First-principles data

Crystal	System	Functional	Remark	Result
N_Ir defect 4.4 Å below the Ir(111) surface	N displaced from the lattice site after relaxation	rev-vdW-DF2	this method missed its lab check on pure metals	N-on-Ir defect formation energy E_f (chemical potentials: gas-phase NH3 − 3/2 H2 for N, elemental solid for Ir) 4.51 eV
B in place of one Si atom 1.9 Å below the Si-terminated NbSi2(10-12) surface	-	RPBE on rescaled rev-vdW-DF2 geometries	the same calculation in rev-vdW-DF2 missed its lab check on pure metals	B-on-Si defect formation energy E_f (chemical potentials: gas-phase BH3 − 3/2 H2 for B, elemental solid for Si) 0.56 eV; ΔE_seg (this site minus the equivalent site at 4.1 Å depth) -0.29 eV
Ag_Cu defect 5.4 Å below the Cu(100) surface	-	RPBE on rescaled rev-vdW-DF2 geometries	the same calculation in rev-vdW-DF2 missed its lab check on pure metals	energy to replace one copper atom with silver using the elemental solids as reservoirs 0.41 eV
Si_Mo defect 2.5 Å below the Mo(111) surface	-	BEEF-vdW on rescaled rev-vdW-DF2 geometries	the same calculation in rev-vdW-DF2 missed its lab check on pure metals; run without spin, though it may be magnetic	energy to replace one molybdenum atom with silicon using the elemental solids as reservoirs -0.07 eV; ΔE_seg (this site minus the equivalent site at 5.2 Å depth) 0.04 eV
one Ti dopant at a first-layer Al lattice site of the Al(111) slab	-	r²SCAN+rVV10 on rescaled rev-vdW-DF2 geometries	the same calculation in rev-vdW-DF2 missed its lab check on pure metals	energy to replace one aluminum atom with titanium using the elemental solids as reservoirs -0.75 eV; ΔE_seg (this site minus the equivalent site at 4.7 Å depth) 0.59 eV
Mg in place of one W atom 4.6 Å below the W(100) surface	-	RPBE on rescaled rev-vdW-DF2 geometries	the same calculation in rev-vdW-DF2 missed its lab check on pure metals	energy to replace one tungsten atom with magnesium using the elemental solids as reservoirs 1.66 eV
single N_Ru defect on a site 2.3 Å under the stepped (10-15) surface of Ru	N displaced from the lattice site after relaxation	BEEF-vdW on rescaled rev-vdW-DF2 geometries	the same calculation in rev-vdW-DF2 missed its lab check on pure metals	N-on-Ru defect formation energy E_f (chemical potentials: gas-phase NH3 − 3/2 H2 for N, elemental solid for Ru) 2.22 eV; ΔE_seg (this site minus the equivalent site at 3.9 Å depth) -1.53 eV
single Sn_Rh defect on a site 2.2 Å under the stepped (211) surface of Rh	-	BEEF-vdW on rescaled rev-vdW-DF2 geometries	the same calculation in rev-vdW-DF2 missed its lab check on pure metals	substitutional defect formation energy with chemical potentials from solid α-Sn and solid Rh -0.88 eV; ΔE_seg (this site minus the equivalent site at 4.5 Å depth) -0.39 eV
substitutional Ag at the Ru site 4.2 Å below the Ru/Si-terminated (110) surface of CsCl-type RuSi	-	BEEF-vdW on rescaled rev-vdW-DF2 geometries	the same calculation in rev-vdW-DF2 missed its lab check on pure metals; run without spin, though it may be magnetic	energy to replace one ruthenium atom with silver using the elemental solids as reservoirs 3.31 eV
substitutional W on the Rh site 0.5 Å below the Si-terminated (011) surface of MnP-type RhSi	lattice constants ordered b < a < c	r²SCAN+rVV10 on rescaled rev-vdW-DF2 geometries	the same calculation in rev-vdW-DF2 missed its lab check on pure metals	energy to replace one rhodium atom with tungsten using the elemental solids as reservoirs 3.01 eV; ΔE_seg (this site minus the equivalent site at 3.3 Å depth) 0.40 eV
ZrSi2(021) slab with one Sb atom substituted at the Zr site 1.1 Å below its Si-terminated surface	axes c < a < b, Sb relaxes off the site	r²SCAN+rVV10 on rescaled rev-vdW-DF2 geometries	the same calculation in rev-vdW-DF2 missed its lab check on pure metals	Sb-on-Zr defect formation energy E_f (chemical potentials: gas-phase SbH3 − 3/2 H2 for Sb, elemental solid for Zr) 1.76 eV
Ge in place of one Si atom in the top plane of the Co/Si-terminated CoSi2(110) surface	-	BEEF-vdW on rescaled rev-vdW-DF2 geometries	the same calculation in rev-vdW-DF2 missed its lab check on pure metals	energy to replace one silicon atom with germanium using the elemental solids as reservoirs 0.03 eV; ΔE_seg (this site minus the equivalent site at 3.8 Å depth) -0.71 eV